{"formula": "bare C54-phase TiSi2(001)", "case": "C atom (in C3CoO3; bonded to O and Co, and to Si and Ti of the surface) of reacted Co(CO)3(NO) (split into C3CoO3 (on Si and Ti), N (on Si and Ti) and O (on Si and Ti)), 0.64 nm⁻² coverage", "xc": "RPBE ΔSCF on r2SCAN+rVV10 geometries", "remark": "its lab check passed, but had no case like this; the thin slab distorts; the surface is metastable, as it has a lower form; other products may be lower", "E_B(C 1s) (E_F = 0, calibrated to one experimental line) [eV]": 285.41}
{"formula": "amorphous GaZnO_x (Ga/Zn = 1/5)", "case": "Zn atom (bonded to 4 O; 3.24 Å from the defect) at an O vacancy holding one H (charge -1; as H on metal; the missing O was bonded to 1 Ga and 3 Zn; nearest metals Ga at 1.7 Å, Zn at 1.8 Å, Zn at 2.3 Å, Zn at 2.6 Å and Zn at 3.1 Å)", "xc": "HSE06 on r2SCAN geometries", "remark": "such values missed their lab check; a learned potential made the glass; it may ionize in a larger cell; metals trap two of the electrons, and in HSE06 such forms are almost never as stable as charge +1", "nuclear quadrupole coupling constant C_Q of ⁶⁷Zn [MHz]": 19.2}
{"formula": "H_i near the interfaces of Hf0.5Zr0.5O2 with a SiO2 interlayer on Si(001)", "case": "0.7 Å into the amorphous SiO2 from interface 2, the first interface of SiO2 with Hf0.5Zr0.5O2, bonded to 1 O at charge +1, bonded to 1 Hf + 1 Zr at charge -1", "xc": "HISS", "remark": "one site in one model; its depth differs with its charge; the same calculation in HSE06 missed its lab check", "E_t − E_v (+1/-1), Si [eV]": 0.68}
{"formula": "clean InP(110) surface", "case": "etch step COF2(g) → COF (on 1 P) + F (on 1 In) (COF2 breaking its C-F bond), A = 1.47 nm² per surface cell", "xc": "r2SCAN+rVV10", "remark": "the saddle covers only a later part of the step", "Bader atomic charge of the reacting indium atom in the transition-state structure [e]": 1.04, "Bader atomic charge of the reacting phosphorus atom in the transition-state structure [e]": -0.37, "Bader atomic charge of the reacting carbon atom in the transition-state structure [e]": 1.58, "Bader atomic charge of the reacting fluorine atom in the transition-state structure [e]": -0.66}
{"formula": "restructured amorphous Si3N4 surface bearing NH2 and NH following uptake of 3.4 HCl per nm²", "case": "A = 1.16 nm² per surface cell", "xc": "RPBE//r2SCAN+rVV10", "remark": "a rebuilt layer, which a real surface needn't reach; one patch of a glass that a learned potential made; the starting surface has a lower form", "change in vacuum level on surface modification, aligned to the potential in the slab interior [eV]": 1.37}
{"formula": "MgO", "case": "vacancy on the O sublattice next to Ti substituting for Mg (V(O)–Ti(Mg)), energetically preferred configuration in each charge state", "xc": "r2SCAN", "remark": "not checked against measurements", "donor level (0/+1) above E_v [eV]": 3.84, "pressure coefficient of ε(+1/0) − E_V [meV/GPa]": 5, "pressure coefficient of E_C − ε(+1/0) [meV/GPa]": 56}
{"formula": "Al7InN8", "sg": "#8", "case": "Pd substituting for Al (Pd(Al)), alloy with ordered site occupancy, 2a crystallographic site with 4 adjacent nitrogen atoms, 1.91 Å away on average, μ_i set to the energy per atom of each pure element", "xc": "HSE06", "remark": "a hybrid suits this metal reservoir poorly; not checked against measurements", "ΔE_f(q = -3) with the Fermi energy at the VBM [eV]": 16.33}
{"formula": "α-PbO2-type TiO2 with 1 Dy for Ti and 1 F for O in 16 formula units", "case": "lowest arrangement found, stress-free", "xc": "LDA", "remark": "the same calculation in r2SCAN+rVV10 missed its lab check; the rutile cell can't hold a distortion that may lower it; these methods wrongly put other TiO2 phases below rutile; the α-PbO2-type cell's phonons weren't tested", "energy with the rutile phase taken as zero [meV per formula unit]": -46.4}
{"formula": "V_O+H complex in a-InSiO with In:Si = 5:1", "case": "11 sites able to capture electrons sampled, E_F − E_CBM = 0", "xc": "HSE06 (relaxed in HSE06)", "remark": "a learned potential made the glass; not checked against measurements", "fraction of sites for which q = +1 is the stable charge state [%]": 100}
{"formula": "a-InGaZnO (In:Ga:Zn = 5:1:6)", "case": "O atom (bonded to 1 In, 1 Ga and 2 Zn; 2.51 Å from the defect) at an O vacancy holding one H (charge -1; as H on metal; the missing O was bonded to 2 In and 2 Zn; nearest metals Zn at 1.8 Å, In at 1.9 Å, In at 1.9 Å, Zn at 2.5 Å and Zn at 3.1 Å)", "xc": "HSE06 on r2SCAN geometries", "remark": "such values missed their lab check; a learned potential made the glass; the structure isn't a minimum in HSE06; metals trap two of the electrons, and in HSE06 such forms are almost never as stable as charge +1", "¹⁷O quadrupole coupling C_Q (eQV_zz/h) [MHz]": -2.38}
{"formula": "the reaction Al(Cp)* → Al* + (Cp)* on Al/Ru-terminated RuAl(110)", "xc": "RPBE//rev-vdW-DF2", "remark": "an adsorbate's ring lies on the surface, and has nearly left its metal", "activation barrier relative to the adsorbed reactant [eV]": 0.28}
{"formula": "gaseous GaCl2(NMe3)", "case": "name: dichloro(trimethylamine)gallium", "xc": "G0W0@ωB97X-D3(BJ)//ωB97X-D3(BJ)", "remark": "not checked against measurements", "E_B of occupied level 25 (numbered from the HOMO, degenerate levels grouped) [eV]": 26.2, "E_B of occupied level 26 (numbered from the HOMO, degenerate levels grouped) [eV]": 30.2}